Simulation summary

Q: What does GW (G₀W₀@r2SCAN) give for C15H10O2 (space group P-1) (at 1 GPa)?
A: The theoretical smallest direct gap is 3.385 eV.

Q: What does r2SCAN+rVV10 give for HfPt₂Se₈Sn (space group P2/m) (under biaxial strain of +1.5% in the (001) plane)?
A: The theoretical smallest direct gap is 0.823 eV.